| Compound | Symmetry | System | Method | Result |
|---|---|---|---|---|
| FeCoHfSi2 | I-4m2 | (100) surface, 7.5 Å film | DFT (PBEsol) | mean density of states in a window of roughly ±0.2 eV centred on E_F 0.806 states/eV per atom |
| SnPt2Se6 | P-31m | sheet, 1 layer | r²SCAN+D3(BJ) | calculated band gap E_g 1.84 eV |
| Mn2Rh3Si | Cmmm, #65 | (0 1 0) slab, 6.3 Å thick film | r2SCAN meta-GGA | E_vac − E_F 4.61 eV |
| HfAu8 | I4/mmm, #139 | - | r2SCAN meta-GGA | a 8.944 angstrom; lattice parameter c 4.027 angstrom; crystallographic density D_x 18.08 g/cc; average nearest-neighbor distance ⟨d_NN⟩ 2.887 angstrom; average bond length from Au to its 12 closest atoms 2.942 angstrom |